Pb2ZrSnO6 [Pmm2], +1% biaxial strain in the (001) plane, other dimensions held by PET-OMAD-S (machine-learned potential) → strain energy Es 2.699 meV/atom, mean biaxial stress (tension positive) 2.997 GPa